Simulation summary

titanium [P63/mmc, #194], random distribution of interstitial oxygen, defect-to-lattice-site ratio 12.0:100 | DFT (PBEsol) | typical O–O nearest-neighbor distance: 3.20 Å | typical distance d(O–Ti) to the closest Ti atom: 2.04 Å | typical Ti–Ti nearest-neighbor distance: 2.83 Å
wurtzite GaN with Mg on 4.17% of the cation sites and Ti on 4.17% of the cation sites, stress-free, one quasi-random Ga44Mg2Ti2N48 cell | DFT (LDA) (remark: the same calculation in r2SCAN+rVV10 missed its lab check) | ε∞ (E ⊥ c): 5.78 | electronic contribution-only relative permittivity ε_∞,33, 3 ∥ c: 5.98
the reaction cyclo[CH2CH2CH2CHCHCH]* → chd* + H* on Ir(111), chd: 1,3-cyclohexadiene | rev-vdW-DF2 (remark: not checked against measurements) | Δ_rE for separately adsorbed species: -0.27 eV
HZO [Pc, #7], O self-interstitial (O_i), -2 charge state, polar o-phase, Hf and Zr ordered on alternate (001) planes | DFT (r2SCAN) (remark: such values missed their lab check, which had only other elements) | initial-state Zr 3d BE shift vs. the perfect crystal (avg. of 2 atoms, 2.1 Å from defect center): -0.23 eV | Zr 3d XPS binding energy shift from the pristine host (initial-state approximation, one atom 2.9 Å away from the defect center): -0.20 eV | Zr 3d XPS binding energy shift from the pristine host (initial-state approximation, one atom 3.2 Å away from the defect center): -0.18 eV | Zr 3d XPS binding energy shift from the pristine host (initial-state approximation, one atom 5.1 Å away from the defect center): -0.44 eV
amorphous Al2O3 between Mo(110) electrodes with 6.2 more O per nm², Mo atom (bonded to 2 O at 2.06 to 2.21 Å and 8 Mo at 2.61 to 3.29 Å; in the electrode's outer plane) in a stack | DFT (r2SCAN) (remark: one small model of the interface; the stack has a lower, rebuilt form) | Bader atomic charge Q_B(Mo) in the electronic ground state: 0.48 e
the gas-phase dissociative ionization e⁻ + AsH2(NEt2) → AsH2 + NEt2⁺ (rearranged) + 2 e⁻ | B2GP-PLYP-D3(BJ)//ωB97X-D3(BJ) (remark: not checked against measurements) | thermochemical threshold at 0 K: 7.29 eV
wurtzite ZnO [P63mc], Ni on Zn's site, charge +1, spin 3/2, about C3v symmetry, nucleus: O with 4 Zn at 1.96 to 2.00 Å, 3.22 Å from the atom with the most spin | DD-PBE0 on HSE06 geometries | isotropic hyperfine interaction with the oxygen-17 nucleus: 0.88 MHz | ¹⁷O dipolar hyperfine coupling T (A∥ = a_iso + 2T): -0.17 MHz | e²qQ/h for ¹⁷O: 0.19 MHz | net unpaired spin inside the atomic Voronoi polyhedron: -0.002 electrons
polar Pca2₁ Hf0.5Zr0.5O2 containing Sc on 6.25% of cation sites together with compensating O-site vacancies on 1.56% of O sites, (111) epitaxial film, biaxial strain of +1%, alloy modelled by one Hf15Zr15Sc2O63 SQS, spatially uniform switching by oxygen transit through the metal planes, via Pbcm | DFT (PBEsol) (remark: the same calculation in r2SCAN+rVV10 missed its lab check; real films switch at far lower fields) | E_c,int from the path's maximum slope, forward direction: 17.4 MV/cm | E_c (intrinsic, max. path slope, backward): 17.4 MV/cm
the gas-phase dissociative ionization e⁻ + InMe3(PMe3) → InMe3 + PMe3⁺ + 2 e⁻ | PBE0-D3(BJ)//ωB97X-D3(BJ) (remark: not checked against measurements) | thermochemical threshold at 0 K: 8.36 eV
SiO2 (amorphous, F coverage 4.1 nm⁻²), etch step (*O)2SiF2 + CHF3(g) → (*O)SiF3 + *OCHF2 (CHF3 breaking the Si-O back bond), Si site with initial bond lengths Si-F 1.56, 1.58 Å and Si-O 1.60, 1.61 Å, breaking the 1.61 Å bond, 1.45 nm² cell | HSE06-D3(BJ)//r²SCAN+rVV10 (remark: one edge is a state of the slab's back; one patch of a glass that a learned potential made; one site of one small amorphous model; the surface is metastable, as it has a lower form) | calculated E_g of the thin slab before reaction, surface states included: 7.63 eV | slab valence band maximum (VBM) including surface states, relative to vacuum, before reaction: -9.82 eV | position of the slab's lowest empty level prior to reaction, with the vacuum level set to zero: -2.19 eV | calculated gap between the highest occupied and lowest unoccupied levels of the thin slab at the TS, including surface states: 4.23 eV | calculated post-reaction thin-slab bandgap (products adsorbed, surface states included): 7.65 eV
4H-SiC [P63mc], C on Si's site next to interstitial C, 4H polytype, charge -1, Cs symmetry, atom: the other of the defect's two C, with 3 C as neighbours | DFT (r2SCAN) | largest eigenvalue of the on-site force-constant matrix (all other atoms held fixed): 49.3 eV/Å² | self-force constant along the middle principal axis with the rest of the lattice frozen: 34.1 eV/Å² | minimum principal value of the onsite force-constant tensor Φ_ii (all other atoms clamped): 7.89 eV/Å²
amorphous MoO3 surface bearing 4.1 OH groups per square nanometer, a model of the native oxide on Mo metal, reaction O-H* + HfCpCl3 → O-Hf(C5H5)Cl2* + HCl (HfCpCl3 = trichloro(cyclopentadienyl)hafnium), 10 Pa gas pressure, 1.46 nm² cell | transition-state theory on optB88-vdW//r²SCAN+rVV10 (remark: r2SCAN+rVV10 missed its lab check on sticking probabilities; one patch of a glass that a learned potential made) | log10 of the net rate per site in s⁻¹ at 150 °C, for this reaction in the absence of competing ones: 2.8 | log10 of the net rate per site in s⁻¹ at 250 °C, for this reaction in the absence of competing ones: 2.5 | log10 of the net rate per site in s⁻¹ at 350 °C, for this reaction in the absence of competing ones: 2.3 | log10 of the net rate per site in s⁻¹ at 450 °C, for this reaction in the absence of competing ones: 2.0
CO adsorbed on hydroxylated α-Al2O3(0001), with 15.3 bridging OH per nm², coverage 0.73 per nm², intact | r²SCAN+rVV10 | surface distortion energy: 0.00 eV | adsorbate preparation energy: 0.00 eV | ΔE_int of the deformed adsorbate and slab: -0.23 eV | adsorption energy contribution from nonlocal vdW correlation: -0.10 eV | ΔZPE_ads: 0.03 eV | largest harmonic wavenumber of the adsorbed species: 2173 cm⁻¹
wurtzite Al0.67Sc0.33N alloyed with Gd at 4.17% of the cation sites, single-domain, fully relaxed Al30Sc16Gd2N48 supercell, one special quasi-random structure | r²SCAN+rVV10 (remark: not checked against measurements) | piezoelectric stress coefficient e33: 2.58 C m⁻² | piezoelectric stress coefficient e31: -0.74 C m⁻² | piezoelectric stress coefficient e15: -0.26 C m⁻² | piezoelectric stress constant e31,f of a clamped thin film: -2.46 C m⁻²
amorphous ternary oxide containing indium and gallium in a mole ratio of 1 to 2, O atom (bonded to 2 In and 1 Ga; 1.99 Å from the defect) at an O vacancy (charge +2; the missing O was bonded to 4 In; nearest metals In at 2.0 Å, In at 2.2 Å, In at 2.5 Å, Ga at 3.2 Å and In at 3.5 Å) | DFT (r2SCAN) (remark: not checked against measurements; a learned potential made the glass; includes a lasting rearrangement of the glass; without the cell's charged background, about 0.2 eV higher per unit of positive charge; with the core hole its sign may differ) | initial-state oxygen 1s core-electron binding energy minus its mean value in the film without defects: -0.30 eV | O 1s binding energy shift in the initial-state approximation, relative to the same atom without the defect: 0.08 eV
beta-Si3N4 [P63/m], C on Si's site next to Ge on Si's site, charge -2 | DFT (r2SCAN) (remark: such values missed their lab check) | Si 2p XPS binding energy shift from the pristine host (initial-state approximation, one atom 3.3 Å away from the defect center): -1.64 eV | Si 2p XPS binding energy shift from the pristine host (initial-state approximation, one atom 3.8 Å away from the defect center): -1.83 eV | Si 2p XPS binding energy shift from the pristine host (initial-state approximation, one atom 3.9 Å away from the defect center): -0.74 eV | N 1s XPS binding energy shift from the pristine host (initial-state approximation, one atom 4.1 Å away from the defect center): -1.18 eV | N 1s XPS binding energy shift from the pristine host (initial-state approximation, one atom 5.0 Å away from the defect center): -1.19 eV